{"formula": "rhombohedral LAO", "case": "nearest-neighbor Sr(La)–F(O) pair", "xc": "r²SCAN", "binding energy (positive if they attract) (F_O(+1) + Sr_La(-1) → F_O–Sr_La(0)) [eV]": 0.26}
{"formula": "erbium hafnium sulfide Er2HfS5", "sg": "Pnma, #62", "case": "self-trapped hole polaron", "xc": "r²SCAN", "remark": "no self-trapped carrier was found", "trapping energy [eV]": 0.00}
{"formula": "ordered zinc blende GeSi", "case": "interstitial He diffusion, q=0", "xc": "RPA+ on r2SCAN's orbitals", "migration barrier (in all three dimensions) [eV]": 0.72}
{"formula": "C13H20N2O", "sg": "P-1", "case": "O vacancy, in equilibrium with the phases into which the crystal would decompose", "xc": "r2SCAN+rVV10 with HSE06 band edges", "remark": "further charges may be stable", "formation energy with Fermi level in mid gap [eV]": 1.77}
{"formula": "(111) CsCl-type InNi surface", "case": "outermost layer half a layer of Ni, subsurface In", "xc": "r²SCAN", "tensile surface stress averaged over directions [N/m]": 3.0}
{"formula": "hafnon (hafnium orthosilicate)", "case": "nearest-neighbor P(Si)–P(Si) pair", "xc": "r²SCAN", "transition level above valence band (+2/0) [eV]": 4.60, "transition level above valence band (0/-2) [eV]": 5.15}
{"formula": "thallium copper hafnium selenide TlCuHfSe3", "sg": "Cmcm, #63", "case": "(041) surface plane, outermost layer half a layer of HfSe2, subsurface Se", "xc": "r²SCAN", "outer atoms move out from slab middle (Hf) [Å]": -0.34}
{"formula": "B2BaSe4", "sg": "Cccm, #66", "case": "H(i), in the growth that favours it most", "xc": "r2SCAN+rVV10 with HSE06 band edges", "formation energy with Fermi level in mid gap [eV]": 1.78}
{"formula": "Br9Rb3Sb2", "sg": "P21/c, #14", "case": "V(Br), site 4e at 0.18 0.7 0.61", "xc": "DD-RSH-CAM", "transition level above valence band (+1/0) [eV]": 2.08, "transition level below conduction band (+1/0) [eV]": 1.51, "transition level above valence band (0/-1) [eV]": 2.46, "transition level below conduction band (0/-1) [eV]": 1.14}
{"formula": "chalcopyrite ZnSnP2", "sg": "I-42d", "case": "(001) surface, ending in half a plane of P over ZnSn", "xc": "r²SCAN", "surface energy [J/m2]": 0.86}
{"formula": "(10-11) catamarcaite Cu6GeS8W surface", "case": "outermost layer 4 S, subsurface Cu2S2, from the bulk band edges", "xc": "r²SCAN", "ionization energy [eV]": 5.44}
{"formula": "Cu2HgSSnTe3", "sg": "Cm, #8", "case": "V(Te)^0, site 4b at 0.13 0.25 0.77, Te-rich", "xc": "r2SCAN+rVV10", "unrelaxed formation energy [eV]": 2.57, "change of net moment [μB]": 0.0}